Calculations on DyNi4As2 (P42/mnm) with r²SCAN yield a formation energy from the elements of -0.66 eV/atom.